Simulation summary

| Formula | Space group | Theory | Result |
|---|---|---|---|
| In₃YN₄ | Cm, No. 8 | r²SCAN | theoretical Eg 0.7 eV |
| Ca4In2N | I41/amd | G0W0@r2SCAN | hot-electron lifetime at 2 eV (G0W0) 8.4 fs; inelastic mean free path (IMFP) of 2 eV electrons from G₀W₀ 2.2 nm; inelastic mean free path (IMFP) of 5 eV electrons from G₀W₀ 0.3 nm; G0W0 quasiparticle lifetime of holes 2 eV below the Fermi level 5.6 fs; G0W0 hole inelastic mean free path at 2 eV 1.3 nm |
| TlRbCl₄ | I4₁/a, No. 88 | HSE | theoretical Eg 3.8 eV |
| Au₅Pd₄ | I4/mmm, No. 139 | r²SCAN | volumetric mass density 15.96 g/cm³; E_hull (compound itself excluded from the hull) 10 meV/atom; atomization energy per atom 3.82 eV per atom; total density of states (TDOS) at EF 0.41 per eV per atom |